Relaxed structures from a DFT study of the reaction GeH3C4H9(g) → GeH2C4H9* + H* (dissociative adsorption) at neighbouring atoms of two dimers in one row (bare Si and bare Si) on clean Si(001)-2×1

They can include metastable forms, forms that only their symmetry keeps from distorting, and reference structures, such as a clean host or a free molecule. Many lattices were held, and may come from another functional. Learned potentials proposed many of the starting structures, and made any amorphous part.

A slab (4 C, 1 Ge, 44 H and 112 Si atoms), relaxed in r2SCAN+rVV10 with the first 64 atoms held:
161
Lattice="15.3748 0 0 0 15.3748 0 0 0 27.5" pbc="T T F"
H 1.922 0.789 6
H 5.766 0.789 6
H 9.609 0.789 6
H 13.453 0.789 6
H 1.922 3.055 6
H 5.766 3.055 6
H 9.609 3.055 6
H 13.453 3.055 6
H 1.922 4.633 6
H 5.766 4.633 6
H 9.609 4.633 6
H 13.453 4.633 6
H 1.922 6.899 6
H 5.766 6.899 6
H 9.609 6.899 6
H 13.453 6.899 6
H 1.922 8.476 6
H 5.766 8.476 6
H 9.609 8.476 6
H 13.453 8.476 6
H 1.922 10.742 6
H 5.766 10.742 6
H 9.609 10.742 6
H 13.453 10.742 6
H 1.922 12.32 6
H 5.766 12.32 6
H 9.609 12.32 6
H 13.453 12.32 6
H 1.922 14.586 6
H 5.766 14.586 6
H 9.609 14.586 6
H 13.453 14.586 6
Si 1.922 1.922 6.968
Si 5.766 1.922 6.968
Si 9.609 1.922 6.968
Si 13.453 1.922 6.968
Si 1.922 5.766 6.968
Si 5.766 5.766 6.968
Si 9.609 5.766 6.968
Si 13.453 5.766 6.968
Si 1.922 9.609 6.968
Si 5.766 9.609 6.968
Si 9.609 9.609 6.968
Si 13.453 9.609 6.968
Si 1.922 13.453 6.968
Si 5.766 13.453 6.968
Si 9.609 13.453 6.968
Si 13.453 13.453 6.968
Si 0 1.922 8.327
Si 3.844 1.922 8.327
Si 7.687 1.922 8.327
Si 11.531 1.922 8.327
Si 0 5.766 8.327
Si 3.844 5.766 8.327
Si 7.687 5.766 8.327
Si 11.531 5.766 8.327
Si 0 9.609 8.327
Si 3.844 9.609 8.327
Si 7.687 9.609 8.327
Si 11.531 9.609 8.327
Si 0 13.453 8.327
Si 3.844 13.453 8.327
Si 7.687 13.453 8.327
Si 11.531 13.453 8.327
Si 3.861 -0.001 9.685
Si 7.627 -0.001 9.684
Si 11.544 0.001 9.683
Si 15.31 0 9.68
Si 3.909 3.844 9.679
Si 7.671 3.844 9.681
Si 11.597 3.844 9.678
Si 15.36 3.844 9.683
Si 3.861 7.688 9.686
Si 7.626 7.689 9.685
Si 11.543 7.686 9.683
Si 15.308 7.687 9.679
Si 3.909 11.531 9.68
Si 7.673 11.531 9.684
Si 11.595 11.531 9.678
Si 15.357 11.531 9.682
Si 1.956 3.842 10.936
Si 9.641 3.845 10.93
Si 1.888 7.687 10.935
Si 9.58 7.694 10.947
Si 1.952 11.529 10.933
Si 9.642 11.532 10.935
Si 1.89 15.373 10.936
Si 9.581 15.37 10.946
Si 5.739 -0.001 11.142
Si 13.422 0.002 11.133
Si 5.794 3.845 11.137
Si 13.483 3.845 11.135
Si 5.738 7.692 11.144
Si 13.42 7.688 11.133
Si 5.793 11.532 11.138
Si 13.48 11.532 11.135
Si 1.925 1.92 12.262
Si 9.617 1.927 12.256
Si 1.921 5.765 12.261
Si 9.612 5.762 12.258
Si 1.915 9.609 12.261
Si 9.606 9.617 12.266
Si 1.915 13.449 12.26
Si 9.609 13.449 12.266
Si 5.767 1.925 12.544
Si 13.453 1.924 12.54
Si 5.764 5.766 12.545
Si 13.45 5.766 12.54
Si 13.435 9.608 12.538
Si 5.768 13.45 12.549
Si 13.439 13.456 12.536
Si 5.77 9.616 12.554
Si 0.105 1.816 13.793
Si 7.8 1.827 13.786
Si 3.741 2.03 13.799
Si 11.429 2.033 13.792
Si 3.736 5.658 13.797
Si 11.424 5.66 13.794
Si 0.102 5.873 13.794
Si 7.793 5.868 13.791
Si 0.088 9.497 13.784
Si 7.813 9.534 13.787
Si 3.731 9.714 13.794
Si 11.417 9.737 13.803
Si 3.731 13.345 13.791
Si 11.423 13.322 13.8
Si 7.81 13.543 13.781
Si 0.09 13.569 13.786
Si 2.857 0 14.528
Si 0.987 3.844 14.526
Si 8.687 3.848 14.53
Si 2.849 7.686 14.527
Si 10.548 7.698 14.513
Si 0.947 11.533 14.511
Si 10.562 15.365 14.5
Si 8.606 11.544 14.736
Si 0.631 0.001 15.247
Si 8.345 0 15.204
Si 0.622 7.69 15.248
Si 8.328 7.694 15.214
Si 3.166 11.531 15.233
Si 3.211 3.843 15.253
Si 10.91 3.846 15.257
Si 10.945 11.532 15.318
H 5.702 10.732 16.237
H 7.977 11.726 16.342
H 5.647 13.539 16.268
H 5.539 15.167 16.941
Ge 6.826 10.988 17.235
C 5.482 14.104 17.194
H 4.465 13.883 17.536
H 7.508 9.705 17.689
H 7.507 13.958 17.858
C 6.507 13.751 18.265
C 6.442 12.272 18.653
H 5.432 12.014 19.003
H 6.425 0.305 19.252
H 7.137 12.051 19.468
C 6.313 14.622 19.504
H 5.312 14.481 19.925
H 7.043 14.38 20.281

A slab (4 C, 1 Ge, 44 H and 112 Si atoms), relaxed in r2SCAN+rVV10 with the first 64 atoms held:
161
Lattice="15.3748 0 0 0 15.3748 0 0 0 27.5" pbc="T T F"
H 1.922 0.789 6
H 5.766 0.789 6
H 9.609 0.789 6
H 13.453 0.789 6
H 1.922 3.055 6
H 5.766 3.055 6
H 9.609 3.055 6
H 13.453 3.055 6
H 1.922 4.633 6
H 5.766 4.633 6
H 9.609 4.633 6
H 13.453 4.633 6
H 1.922 6.899 6
H 5.766 6.899 6
H 9.609 6.899 6
H 13.453 6.899 6
H 1.922 8.476 6
H 5.766 8.476 6
H 9.609 8.476 6
H 13.453 8.476 6
H 1.922 10.742 6
H 5.766 10.742 6
H 9.609 10.742 6
H 13.453 10.742 6
H 1.922 12.32 6
H 5.766 12.32 6
H 9.609 12.32 6
H 13.453 12.32 6
H 1.922 14.586 6
H 5.766 14.586 6
H 9.609 14.586 6
H 13.453 14.586 6
Si 1.922 1.922 6.968
Si 5.766 1.922 6.968
Si 9.609 1.922 6.968
Si 13.453 1.922 6.968
Si 1.922 5.766 6.968
Si 5.766 5.766 6.968
Si 9.609 5.766 6.968
Si 13.453 5.766 6.968
Si 1.922 9.609 6.968
Si 5.766 9.609 6.968
Si 9.609 9.609 6.968
Si 13.453 9.609 6.968
Si 1.922 13.453 6.968
Si 5.766 13.453 6.968
Si 9.609 13.453 6.968
Si 13.453 13.453 6.968
Si 0 1.922 8.327
Si 3.844 1.922 8.327
Si 7.687 1.922 8.327
Si 11.531 1.922 8.327
Si 0 5.766 8.327
Si 3.844 5.766 8.327
Si 7.687 5.766 8.327
Si 11.531 5.766 8.327
Si 0 9.609 8.327
Si 3.844 9.609 8.327
Si 7.687 9.609 8.327
Si 11.531 9.609 8.327
Si 0 13.453 8.327
Si 3.844 13.453 8.327
Si 7.687 13.453 8.327
Si 11.531 13.453 8.327
Si 3.863 0 9.685
Si 7.628 0 9.685
Si 11.545 0.003 9.685
Si 15.31 0.001 9.681
Si 3.899 3.841 9.67
Si 7.665 3.844 9.677
Si 11.595 3.843 9.677
Si 15.357 3.843 9.68
Si 3.859 7.689 9.681
Si 7.628 7.691 9.681
Si 11.55 7.692 9.681
Si 15.312 7.688 9.679
Si 3.909 11.532 9.677
Si 7.682 11.523 9.699
Si 11.588 11.525 9.691
Si 15.362 11.532 9.685
Si 1.95 3.842 10.933
Si 9.636 3.831 10.927
Si 1.891 7.689 10.937
Si 9.586 7.708 10.939
Si 1.958 11.535 10.939
Si 1.891 15.373 10.936
Si 9.582 15.363 10.947
Si 9.648 11.51 10.983
Si 13.423 0.001 11.137
Si 5.78 3.831 11.117
Si 13.482 3.839 11.133
Si 5.736 7.698 11.132
Si 13.427 7.695 11.136
Si 5.789 11.539 11.135
Si 13.483 11.541 11.137
Si 5.739 15.369 11.141
Si 9.627 5.768 12.217
Si 1.923 1.921 12.258
Si 9.609 1.922 12.268
Si 1.922 5.764 12.256
Si 1.923 9.611 12.262
Si 9.587 9.573 12.334
Si 1.926 13.455 12.27
Si 9.598 13.452 12.273
Si 5.758 1.923 12.54
Si 13.449 1.922 12.546
Si 5.729 5.755 12.501
Si 13.466 5.765 12.528
Si 5.752 9.619 12.543
Si 13.461 9.619 12.541
Si 13.446 13.46 12.548
Si 5.782 13.453 12.554
Si 7.772 5.796 13.687
Si 0.107 1.814 13.79
Si 7.78 1.804 13.799
Si 3.734 2.034 13.797
Si 11.42 2.031 13.799
Si 3.731 5.655 13.796
Si 11.432 5.664 13.758
Si 0.109 5.875 13.792
Si 0.11 9.512 13.794
Si 7.758 9.648 13.814
Si 3.734 9.726 13.801
Si 11.464 9.762 13.841
Si 3.75 13.35 13.799
Si 11.419 13.357 13.799
Si 7.82 13.498 13.781
Si 0.102 13.567 13.797
Si 2.858 0.001 14.528
Si 10.523 0 14.52
Si 0.99 3.843 14.521
Si 8.684 3.819 14.521
Si 2.86 7.692 14.526
Si 0.988 11.542 14.531
Si 10.703 7.718 14.556
Si 8.358 7.682 14.974
Si 8.432 11.575 14.995
Si 10.908 3.863 15.24
Si 0.635 7.692 15.245
Si 8.302 15.346 15.207
Si 0.632 0.005 15.252
Si 3.212 3.845 15.262
Si 3.212 11.54 15.259
Si 10.859 11.565 15.257
H 7.787 11.621 16.337
H 6.025 7.014 16.986
Ge 7.555 7.059 17.137
H 8.019 5.602 17.31
H 6.132 9.619 17.309
H 8.55 9.965 17.681
H 6.361 11.095 18.243
C 6.49 10.01 18.267
C 7.944 9.633 18.537
C 8.121 8.123 18.68
H 9.17 7.87 18.87
H 5.839 9.612 19.054
H 7.542 7.75 19.535
H 8.398 11.435 19.662
C 8.466 10.35 19.779
H 9.51 10.095 19.978
H 7.877 10.069 20.66

A slab (4 C, 1 Ge, 44 H and 112 Si atoms), relaxed in r2SCAN+rVV10 with the first 64 atoms held:
161
Lattice="15.3748 0 0 0 15.3748 0 0 0 27.5" pbc="T T F"
H 1.922 0.789 6
H 5.766 0.789 6
H 9.609 0.789 6
H 13.453 0.789 6
H 1.922 3.055 6
H 5.766 3.055 6
H 9.609 3.055 6
H 13.453 3.055 6
H 1.922 4.633 6
H 5.766 4.633 6
H 9.609 4.633 6
H 13.453 4.633 6
H 1.922 6.899 6
H 5.766 6.899 6
H 9.609 6.899 6
H 13.453 6.899 6
H 1.922 8.476 6
H 5.766 8.476 6
H 9.609 8.476 6
H 13.453 8.476 6
H 1.922 10.742 6
H 5.766 10.742 6
H 9.609 10.742 6
H 13.453 10.742 6
H 1.922 12.32 6
H 5.766 12.32 6
H 9.609 12.32 6
H 13.453 12.32 6
H 1.922 14.586 6
H 5.766 14.586 6
H 9.609 14.586 6
H 13.453 14.586 6
Si 1.922 1.922 6.968
Si 5.766 1.922 6.968
Si 9.609 1.922 6.968
Si 13.453 1.922 6.968
Si 1.922 5.766 6.968
Si 5.766 5.766 6.968
Si 9.609 5.766 6.968
Si 13.453 5.766 6.968
Si 1.922 9.609 6.968
Si 5.766 9.609 6.968
Si 9.609 9.609 6.968
Si 13.453 9.609 6.968
Si 1.922 13.453 6.968
Si 5.766 13.453 6.968
Si 9.609 13.453 6.968
Si 13.453 13.453 6.968
Si 0 1.922 8.327
Si 3.844 1.922 8.327
Si 7.687 1.922 8.327
Si 11.531 1.922 8.327
Si 0 5.766 8.327
Si 3.844 5.766 8.327
Si 7.687 5.766 8.327
Si 11.531 5.766 8.327
Si 0 9.609 8.327
Si 3.844 9.609 8.327
Si 7.687 9.609 8.327
Si 11.531 9.609 8.327
Si 0 13.453 8.327
Si 3.844 13.453 8.327
Si 7.687 13.453 8.327
Si 11.531 13.453 8.327
Si 3.861 0.001 9.684
Si 7.627 0 9.682
Si 11.543 0 9.685
Si 15.305 0.001 9.679
Si 3.909 3.844 9.68
Si 7.672 3.843 9.683
Si 11.595 3.843 9.68
Si 15.36 3.843 9.685
Si 3.86 7.687 9.684
Si 7.627 7.688 9.682
Si 11.546 7.686 9.683
Si 15.308 7.688 9.68
Si 3.908 11.531 9.679
Si 7.674 11.532 9.683
Si 11.596 11.531 9.678
Si 15.358 11.531 9.683
Si 1.887 0.007 10.931
Si 1.956 3.846 10.94
Si 9.64 3.839 10.937
Si 1.888 7.688 10.935
Si 9.582 7.686 10.941
Si 1.953 11.532 10.935
Si 9.644 11.533 10.935
Si 9.578 15.368 10.947
Si 5.74 0.002 11.139
Si 5.795 3.843 11.138
Si 13.482 3.841 11.137
Si 5.739 7.687 11.138
Si 13.422 7.687 11.138
Si 5.794 11.533 11.135
Si 13.481 11.532 11.137
Si 13.42 15.372 11.138
Si 1.922 1.923 12.266
Si 9.609 1.92 12.263
Si 1.923 5.769 12.263
Si 9.613 5.76 12.261
Si 1.917 9.61 12.262
Si 9.613 9.61 12.254
Si 9.608 13.447 12.27
Si 1.914 13.459 12.251
Si 5.769 1.923 12.548
Si 13.45 1.919 12.545
Si 5.768 5.765 12.544
Si 13.454 5.763 12.541
Si 5.771 9.611 12.542
Si 13.445 9.61 12.543
Si 5.774 13.454 12.541
Si 13.439 13.452 12.545
Si 0.103 1.813 13.798
Si 7.794 1.81 13.802
Si 3.741 2.039 13.801
Si 11.422 2.017 13.797
Si 3.74 5.672 13.796
Si 11.43 5.65 13.793
Si 0.105 5.871 13.795
Si 7.796 5.858 13.794
Si 0.098 9.498 13.795
Si 7.812 9.518 13.764
Si 3.741 9.723 13.789
Si 11.42 9.735 13.798
Si 11.418 13.323 13.811
Si 3.738 13.371 13.772
Si 7.805 13.532 13.785
Si 0.099 13.564 13.785
Si 2.848 0.015 14.526
Si 0.985 3.842 14.529
Si 8.684 3.834 14.536
Si 2.858 7.699 14.535
Si 10.563 7.693 14.502
Si 0.971 11.533 14.515
Si 10.542 15.356 14.524
Si 8.595 11.521 14.712
Si 8.344 7.694 15.198
Si 3.197 11.555 15.207
Si 8.317 15.354 15.232
Si 10.911 3.837 15.252
Si 3.21 3.857 15.251
Si 0.628 7.687 15.256
Si 10.925 11.523 15.312
Si 0.623 15.372 15.256
H 7.85 11.424 16.268
H 5.231 9.345 16.516
H 6.1 7.122 17.191
H 5.774 12.348 17.154
H 4.334 7.171 17.354
C 5.291 9.107 17.591
Ge 6.966 11.522 17.623
C 5.273 7.587 17.736
H 7.463 9.091 17.8
H 3.151 9.345 17.863
C 6.604 9.678 18.141
H 4.063 10.81 18.209
C 4.085 9.72 18.293
H 7.905 12.298 18.539
H 5.355 7.3 18.79
H 6.606 9.65 19.238
H 4.094 9.456 19.356

A slab (4 C, 1 Ge, 44 H and 112 Si atoms), relaxed in r2SCAN+rVV10 with the first 64 atoms held:
161
Lattice="15.3748 0 0 0 15.3748 0 0 0 27.5" pbc="T T F"
H 1.922 0.789 6
H 5.766 0.789 6
H 9.609 0.789 6
H 13.453 0.789 6
H 1.922 3.055 6
H 5.766 3.055 6
H 9.609 3.055 6
H 13.453 3.055 6
H 1.922 4.633 6
H 5.766 4.633 6
H 9.609 4.633 6
H 13.453 4.633 6
H 1.922 6.899 6
H 5.766 6.899 6
H 9.609 6.899 6
H 13.453 6.899 6
H 1.922 8.476 6
H 5.766 8.476 6
H 9.609 8.476 6
H 13.453 8.476 6
H 1.922 10.742 6
H 5.766 10.742 6
H 9.609 10.742 6
H 13.453 10.742 6
H 1.922 12.32 6
H 5.766 12.32 6
H 9.609 12.32 6
H 13.453 12.32 6
H 1.922 14.586 6
H 5.766 14.586 6
H 9.609 14.586 6
H 13.453 14.586 6
Si 1.922 1.922 6.968
Si 5.766 1.922 6.968
Si 9.609 1.922 6.968
Si 13.453 1.922 6.968
Si 1.922 5.766 6.968
Si 5.766 5.766 6.968
Si 9.609 5.766 6.968
Si 13.453 5.766 6.968
Si 1.922 9.609 6.968
Si 5.766 9.609 6.968
Si 9.609 9.609 6.968
Si 13.453 9.609 6.968
Si 1.922 13.453 6.968
Si 5.766 13.453 6.968
Si 9.609 13.453 6.968
Si 13.453 13.453 6.968
Si 0 1.922 8.327
Si 3.844 1.922 8.327
Si 7.687 1.922 8.327
Si 11.531 1.922 8.327
Si 0 5.766 8.327
Si 3.844 5.766 8.327
Si 7.687 5.766 8.327
Si 11.531 5.766 8.327
Si 0 9.609 8.327
Si 3.844 9.609 8.327
Si 7.687 9.609 8.327
Si 11.531 9.609 8.327
Si 0 13.453 8.327
Si 3.844 13.453 8.327
Si 7.687 13.453 8.327
Si 11.531 13.453 8.327
Si 3.859 0 9.684
Si 7.628 -0.001 9.682
Si 11.545 0 9.684
Si 15.307 0 9.681
Si 3.908 3.844 9.679
Si 7.672 3.844 9.681
Si 11.597 3.844 9.678
Si 15.36 3.844 9.684
Si 3.86 7.687 9.684
Si 7.627 7.688 9.683
Si 11.544 7.686 9.684
Si 15.306 7.687 9.681
Si 3.908 11.531 9.679
Si 7.674 11.531 9.683
Si 11.595 11.531 9.679
Si 15.357 11.531 9.685
Si 1.888 0.001 10.936
Si 1.955 3.842 10.938
Si 9.642 3.845 10.93
Si 1.887 7.685 10.934
Si 9.58 7.69 10.946
Si 1.954 11.532 10.935
Si 9.643 11.529 10.936
Si 9.581 15.369 10.945
Si 5.738 0.001 11.136
Si 5.795 3.845 11.134
Si 13.482 3.843 11.137
Si 5.739 7.687 11.138
Si 13.419 7.689 11.141
Si 5.795 11.531 11.134
Si 13.48 11.531 11.139
Si 13.42 15.372 11.14
Si 1.922 1.92 12.265
Si 9.615 1.926 12.253
Si 1.922 5.765 12.263
Si 9.612 5.761 12.262
Si 1.917 9.608 12.258
Si 9.607 9.612 12.265
Si 9.613 13.447 12.265
Si 1.918 13.454 12.261
Si 5.765 1.925 12.54
Si 13.452 1.921 12.544
Si 5.768 5.764 12.543
Si 13.448 5.764 12.545
Si 5.773 9.611 12.543
Si 13.435 9.611 12.549
Si 5.77 13.453 12.539
Si 13.438 13.45 12.549
Si 0.105 1.812 13.799
Si 7.796 1.828 13.781
Si 3.741 2.029 13.798
Si 11.423 2.03 13.791
Si 3.74 5.655 13.797
Si 11.422 5.656 13.801
Si 0.103 5.868 13.795
Si 7.794 5.871 13.795
Si 0.096 9.498 13.789
Si 7.808 9.527 13.779
Si 3.74 9.706 13.782
Si 11.411 9.735 13.811
Si 11.415 13.321 13.813
Si 3.742 13.354 13.786
Si 7.807 13.545 13.77
Si 0.097 13.565 13.794
Si 2.859 0.002 14.535
Si 0.99 3.841 14.529
Si 8.684 3.848 14.531
Si 2.854 7.683 14.526
Si 10.543 7.695 14.514
Si 0.966 11.531 14.52
Si 10.549 15.364 14.506
Si 8.577 11.538 14.731
Si 8.328 0 15.198
Si 0.63 7.686 15.247
Si 8.323 7.698 15.22
Si 3.195 11.528 15.213
Si 3.215 3.842 15.257
Si 10.906 3.84 15.258
Si 10.913 11.529 15.324
Si 0.63 15.373 15.26
H 7.759 11.703 16.259
H 6.173 13.761 16.693
H 6.637 9.638 17.077
H 3.789 14.061 17.352
Ge 7.098 11.001 17.576
H 4.766 11.832 17.565
H 4.75 0.149 17.662
C 5.893 13.683 17.756
C 4.605 14.478 17.952
C 5.657 12.208 18.082
H 7.979 13.746 18.397
H 7.188 15.316 18.366
H 8.305 10.888 18.499
C 7.031 14.259 18.59
H 4.288 14.462 19
H 5.503 12.071 19.161
H 6.804 14.164 19.658

A slab (4 C, 1 Ge, 44 H and 112 Si atoms), relaxed in r2SCAN+rVV10 with the first 64 atoms held:
161
Lattice="15.3748 0 0 0 15.3748 0 0 0 27.5" pbc="T T F"
H 1.922 0.789 6
H 5.766 0.789 6
H 9.609 0.789 6
H 13.453 0.789 6
H 1.922 3.055 6
H 5.766 3.055 6
H 9.609 3.055 6
H 13.453 3.055 6
H 1.922 4.633 6
H 5.766 4.633 6
H 9.609 4.633 6
H 13.453 4.633 6
H 1.922 6.899 6
H 5.766 6.899 6
H 9.609 6.899 6
H 13.453 6.899 6
H 1.922 8.476 6
H 5.766 8.476 6
H 9.609 8.476 6
H 13.453 8.476 6
H 1.922 10.742 6
H 5.766 10.742 6
H 9.609 10.742 6
H 13.453 10.742 6
H 1.922 12.32 6
H 5.766 12.32 6
H 9.609 12.32 6
H 13.453 12.32 6
H 1.922 14.586 6
H 5.766 14.586 6
H 9.609 14.586 6
H 13.453 14.586 6
Si 1.922 1.922 6.968
Si 5.766 1.922 6.968
Si 9.609 1.922 6.968
Si 13.453 1.922 6.968
Si 1.922 5.766 6.968
Si 5.766 5.766 6.968
Si 9.609 5.766 6.968
Si 13.453 5.766 6.968
Si 1.922 9.609 6.968
Si 5.766 9.609 6.968
Si 9.609 9.609 6.968
Si 13.453 9.609 6.968
Si 1.922 13.453 6.968
Si 5.766 13.453 6.968
Si 9.609 13.453 6.968
Si 13.453 13.453 6.968
Si 0 1.922 8.327
Si 3.844 1.922 8.327
Si 7.687 1.922 8.327
Si 11.531 1.922 8.327
Si 0 5.766 8.327
Si 3.844 5.766 8.327
Si 7.687 5.766 8.327
Si 11.531 5.766 8.327
Si 0 9.609 8.327
Si 3.844 9.609 8.327
Si 7.687 9.609 8.327
Si 11.531 9.609 8.327
Si 0 13.453 8.327
Si 3.844 13.453 8.327
Si 7.687 13.453 8.327
Si 11.531 13.453 8.327
Si 3.862 0 9.686
Si 7.627 -0.001 9.684
Si 11.544 0.001 9.684
Si 15.308 0 9.68
Si 3.909 3.844 9.68
Si 7.672 3.844 9.682
Si 11.595 3.845 9.679
Si 15.361 3.845 9.684
Si 3.86 7.687 9.685
Si 7.626 7.688 9.682
Si 11.543 7.686 9.683
Si 15.307 7.687 9.679
Si 3.909 11.531 9.68
Si 7.674 11.531 9.683
Si 11.594 11.531 9.679
Si 15.357 11.53 9.682
Si 1.889 0.001 10.935
Si 1.957 3.841 10.939
Si 9.641 3.847 10.935
Si 1.887 7.683 10.933
Si 9.579 7.689 10.945
Si 1.953 11.53 10.933
Si 9.642 11.531 10.937
Si 9.58 15.37 10.947
Si 13.421 0.001 11.136
Si 5.796 3.845 11.138
Si 13.483 3.846 11.136
Si 5.739 7.688 11.139
Si 13.42 7.687 11.135
Si 5.795 11.533 11.137
Si 13.481 11.531 11.135
Si 5.74 15.373 11.143
Si 1.924 1.919 12.266
Si 9.616 1.926 12.258
Si 1.923 5.764 12.263
Si 9.609 5.765 12.267
Si 1.916 9.607 12.254
Si 9.609 9.611 12.263
Si 9.608 13.449 12.268
Si 1.915 13.453 12.258
Si 5.77 1.924 12.546
Si 13.456 1.925 12.542
Si 5.771 5.766 12.546
Si 13.448 5.767 12.544
Si 5.774 9.611 12.544
Si 13.437 9.608 12.539
Si 13.443 13.453 12.54
Si 5.775 13.45 12.552
Si 0.107 1.811 13.799
Si 7.801 1.831 13.79
Si 3.743 2.024 13.8
Si 11.43 2.04 13.79
Si 3.742 5.657 13.796
Si 11.422 5.667 13.803
Si 0.103 5.869 13.794
Si 7.793 5.883 13.807
Si 0.093 9.494 13.782
Si 7.811 9.528 13.778
Si 3.738 9.7 13.78
Si 11.418 9.734 13.804
Si 3.734 13.344 13.783
Si 11.423 13.326 13.799
Si 7.813 13.544 13.793
Si 0.096 13.568 13.79
Si 0.986 3.841 14.53
Si 8.685 3.857 14.534
Si 2.848 7.68 14.525
Si 10.537 7.704 14.52
Si 0.955 11.528 14.511
Si 2.858 15.371 14.534
Si 10.568 15.371 14.5
Si 8.603 11.531 14.725
Si 8.355 0.009 15.212
Si 3.213 3.843 15.249
Si 0.623 7.687 15.248
Si 8.313 7.713 15.243
Si 3.177 11.517 15.208
Si 10.91 3.849 15.257
Si 10.939 11.532 15.31
Si 0.63 15.371 15.261
H 7.971 11.468 16.331
H 5.308 13.199 16.398
H 6.784 13.952 17.008
H 5.95 10.292 17.064
C 5.978 13.256 17.266
Ge 6.789 11.502 17.45
H 3.822 14.981 17.361
H 5.323 0.448 17.791
C 4.576 15.109 18.149
H 3.435 12.562 18.157
C 5.208 13.76 18.491
H 7.598 11.269 18.722
H 4.071 0.167 19.017
C 4.148 12.77 18.961
H 4.585 11.813 19.269
H 5.929 13.917 19.306
H 3.593 13.165 19.816

A slab (4 C, 1 Ge, 46 H and 112 Si atoms), relaxed in r2SCAN+rVV10 with the first 64 atoms held:
163
Lattice="15.3748 0 0 0 15.3748 0 0 0 27.5" pbc="T T F"
H 1.922 0.789 6
H 5.766 0.789 6
H 9.609 0.789 6
H 13.453 0.789 6
H 1.922 3.055 6
H 5.766 3.055 6
H 9.609 3.055 6
H 13.453 3.055 6
H 1.922 4.633 6
H 5.766 4.633 6
H 9.609 4.633 6
H 13.453 4.633 6
H 1.922 6.899 6
H 5.766 6.899 6
H 9.609 6.899 6
H 13.453 6.899 6
H 1.922 8.476 6
H 5.766 8.476 6
H 9.609 8.476 6
H 13.453 8.476 6
H 1.922 10.742 6
H 5.766 10.742 6
H 9.609 10.742 6
H 13.453 10.742 6
H 1.922 12.32 6
H 5.766 12.32 6
H 9.609 12.32 6
H 13.453 12.32 6
H 1.922 14.586 6
H 5.766 14.586 6
H 9.609 14.586 6
H 13.453 14.586 6
Si 1.922 1.922 6.968
Si 5.766 1.922 6.968
Si 9.609 1.922 6.968
Si 13.453 1.922 6.968
Si 1.922 5.766 6.968
Si 5.766 5.766 6.968
Si 9.609 5.766 6.968
Si 13.453 5.766 6.968
Si 1.922 9.609 6.968
Si 5.766 9.609 6.968
Si 9.609 9.609 6.968
Si 13.453 9.609 6.968
Si 1.922 13.453 6.968
Si 5.766 13.453 6.968
Si 9.609 13.453 6.968
Si 13.453 13.453 6.968
Si 0 1.922 8.327
Si 3.844 1.922 8.327
Si 7.687 1.922 8.327
Si 11.531 1.922 8.327
Si 0 5.766 8.327
Si 3.844 5.766 8.327
Si 7.687 5.766 8.327
Si 11.531 5.766 8.327
Si 0 9.609 8.327
Si 3.844 9.609 8.327
Si 7.687 9.609 8.327
Si 11.531 9.609 8.327
Si 0 13.453 8.327
Si 3.844 13.453 8.327
Si 7.687 13.453 8.327
Si 11.531 13.453 8.327
Si 3.864 0.001 9.684
Si 7.631 0 9.685
Si 11.548 0.003 9.683
Si 15.315 0.002 9.678
Si 3.903 3.841 9.675
Si 7.676 3.842 9.684
Si 11.594 3.842 9.682
Si 15.354 3.844 9.688
Si 3.861 7.689 9.683
Si 7.635 7.69 9.683
Si 11.555 7.69 9.68
Si 15.314 7.687 9.68
Si 3.902 11.531 9.678
Si 7.663 11.53 9.681
Si 11.58 11.527 9.685
Si 15.353 11.53 9.686
Si 1.893 0.001 10.936
Si 1.952 3.844 10.936
Si 9.643 3.841 10.944
Si 1.892 7.686 10.938
Si 9.594 7.703 10.939
Si 1.95 11.531 10.936
Si 9.622 11.513 10.945
Si 9.587 15.373 10.948
Si 5.741 -0.001 11.14
Si 13.429 0.01 11.131
Si 5.789 3.835 11.124
Si 13.477 3.849 11.147
Si 5.742 7.693 11.132
Si 13.431 7.682 11.137
Si 5.784 11.534 11.133
Si 13.471 11.526 11.138
Si 9.659 5.773 12.233
Si 9.583 13.442 12.245
Si 1.924 1.923 12.262
Si 9.611 1.922 12.283
Si 1.925 5.764 12.265
Si 1.92 9.609 12.264
Si 9.596 9.604 12.283
Si 1.923 13.454 12.261
Si 5.767 1.923 12.547
Si 5.752 5.758 12.515
Si 5.759 9.613 12.541
Si 13.447 9.602 12.545
Si 5.772 13.454 12.544
Si 13.465 13.461 12.526
Si 13.452 1.924 12.552
Si 13.443 5.769 12.56
Si 7.807 5.808 13.695
Si 11.425 13.423 13.745
Si 0.109 1.817 13.798
Si 7.788 1.817 13.815
Si 3.739 2.031 13.797
Si 11.43 2.04 13.822
Si 3.743 5.658 13.797
Si 11.402 5.718 13.8
Si 0.106 5.87 13.796
Si 0.102 9.498 13.796
Si 7.784 9.606 13.79
Si 11.407 9.604 13.781
Si 3.737 9.718 13.796
Si 3.742 13.349 13.792
Si 7.812 13.516 13.772
Si 0.108 13.562 13.795
Si 2.856 0.001 14.528
Si 10.497 0.036 14.536
Si 0.996 3.846 14.531
Si 8.71 3.829 14.532
Si 2.866 7.687 14.536
Si 0.986 11.529 14.526
Si 8.399 7.673 15.008
Si 10.81 7.669 14.996
Si 10.774 11.531 14.988
Si 8.372 11.566 14.962
Si 10.925 3.877 15.237
Si 3.211 11.535 15.249
Si 8.281 15.348 15.226
Si 0.631 0.001 15.254
Si 3.222 3.845 15.258
Si 0.638 7.684 15.251
H 11.338 7.679 16.393
H 7.857 11.62 16.357
H 11.31 11.558 16.381
H 5.749 7.129 16.651
Ge 7.244 7.103 17.02
H 5.914 9.71 16.992
H 7.602 5.626 17.267
H 8.261 9.958 17.725
C 6.14 10.093 17.993
H 6.059 11.182 17.951
C 7.518 9.656 18.479
C 7.611 8.14 18.641
H 5.36 9.727 18.67
H 8.61 7.848 18.981
H 6.9 7.794 19.402
H 7.871 11.442 19.665
C 7.874 10.355 19.788
H 8.864 10.056 20.144
H 7.147 10.103 20.568
